[RPBE on rescaled r2SCAN geometries] WC [P-6m2], free-standing 1.17 nm thick (11-20) film, 8 atomic layers (remark: functionals differ widely on its moments): highest atom-resolved magnetic moment = 0.12 μB, minimum atomic magnetic moment m_min (negative when opposite to the largest moment) = -0.01 μB, sum of local magnetic moments per 16-atom cell = 0.20 μB
[r2SCAN+rVV10] clean Mo(110), surface Mo atom (bonded to 10 Mo, and to N and Ta of the adsorbate; 0.2 Å above the adsorbate-free surface's top heavy atom) beside reacted Ta(NMe2)5 (split into C8H24N4Ta (on Mo) and C2H6N (on Mo)), coverage 0.89 per nm² (remark: other products may be lower): minimum Mo–Mo bond length = 2.61 angstrom, Mo-Mo bond length (max) = 3.26 angstrom, length of the Mo-N bond to the adsorbed species = 2.25 angstrom, length of the Mo-Ta bond to the adsorbed species = 3.50 angstrom
[PBEsol] amorphous SiO2 surface model (OH coverage = 4.1 nm⁻²), band of the bend of OH bonded to Si (mixed with the motion of the slab's own bonds; Si-O stretch of OH bonded to Si; the 3rd highest in wavenumber of 4 such; one mode per cell) at the reacting site before the step O-H* + SiMe2(NMe2)2 → O-SiMe(NMe2)2* + CH4, 1.5 nm² cell (remark: not checked against measurements; one small patch, and a learned potential made the glass; less sure, as it couples to atoms that were held): infrared intensity I⊥ (per cell, field perpendicular to the surface plane) = 55 km/mol
[ωB97M(2)//PBE0-D3(BJ)] gas-phase reaction Si(CH3)3(OH) → Si(CH2)(CH3)2(OH) + H (remark: not checked against measurements): reaction enthalpy ΔrH at T = 298 K = 426.1 kJ mol⁻¹
[r2SCAN] amorphous InGaZnO4 (cooled at 3 K/ps), In atom (bonded to 6 O; 2.31 Å from the defect) at an O vacancy (charge +2; the missing O was bonded to 1 In, 1 Ga and 2 Zn; nearest metals Zn at 2.1 Å, Zn at 2.2 Å, Ga at 2.2 Å, In at 2.3 Å and Ga at 2.9 Å) (remark: not checked against measurements; a learned potential made the glass; without the cell's charged background, about 0.2 eV higher per unit of positive charge; with the core hole its sign may differ): initial-state indium 1s core-electron binding energy minus its mean value in the film without defects = 0.00 eV, initial-state In 1s core-level binding energy shift relative to the same atom in the defect-free structure = -0.20 eV
[transition-state theory on HSE06-D3(BJ)//r2SCAN+rVV10] amorphous Al2O3 with 7.2 OH per nm², tetraisopropoxohafnium adsorbed, 2.22 nm² cell, gas at 10 Pa (remark: not checked against measurements; includes a surface proton's move; one patch of a glass that a learned potential made; the slab has a lower form): log₁₀ of the equilibrium fractional surface coverage of the undissociated molecule at 250 °C, reactions excluded = 0.0
[HSE06] wurtzite Al0.75Sc0.25N co-doped with Zn (8.33% of cation sites) and Zr (8.33% of cation sites), stress-free, one quasi-random Al28Sc12Zr4Zn4N48 cell: ε11^S (static, ⊥ c) = 9.83, κ33 (static, fixed strain) = 14.21
[RPBE//rev-vdW-DF2] reaction Ti(N(CH3)2)N* → TiN* + N(CH3)2* on N/Ti-terminated TiN(100) (remark: this method puts whole depositions too far uphill): surface reaction energy ΔE, each adsorbate in its own cell = 1.09 eV
[RPBE ΔSCF on r2SCAN+rVV10 geometries] clean Cu(111), F atom (bonded to N; one of 2 alike) of intact adsorbed NF2, coverage 1.14 per nm² (remark: its lab check passed, but had no case like this): Fermi-referenced F 1s XPS binding energy calibrated to a single measured peak = 684.42 eV
[LC-ωPBE-D3(BJ)/SMD//B3LYP-D4] the aqueous oxidation of the Ge-H bond of Ge(SiH3)2(OH)-H (a cluster model of SiGe) by HO2⁻, 3 further explicit waters, etchant at 1 mol/L, multistep oxidation (remark: this method missed its lab check; no saddle was found, so a constrained structure stands in for it): relative Gibbs energy of TS1 (Ge-O formation, 25 °C, separated reactants taken as zero) = 29.2 kJ mol⁻¹
[PBEsol ΔSCF on r2SCAN+rVV10 geometries] clean Ru(0001), C atom (in C2H6N; bonded to 3 H and N; C-N 1.44 Å) of the adsorbed product of the step Ta(NMe2)5 → Ta(NMe2)4* + NMe2*, coverage 0.99 per nm² (remark: its lab check passed, but had no case like this; the product may have lower forms): Fermi-referenced C 1s XPS binding energy calibrated to a single measured peak = 285.42 eV
[r2SCAN on r2SCAN+rVV10 geometries] bare, unpassivated (001) surface of the C54 polymorph of TiSi2, In atom (in C2H6In; bonded to 2 C, and to 2 Si and 2 Ti of the surface) of reacted InMe3 (split into C2H6In (on Si and Ti) and CH3 (on Si)), coverage 0.64 per nm² (remark: the thin slab distorts; the surface is metastable, as it has a lower form; other products may be lower): ground-state partial charge on In from Bader analysis = 0.71 e, atoms-in-molecules (AIM) charge on In with the core vacancy present and its charge counted = 0.74 e, change in adsorbate Bader electron population from the ground state to the core-hole state (overestimates electron transfer) = 0.92